DFT-r2SCAN gives MnO3Ra (space group P63/mmc) a bulk modulus of 91 GPa.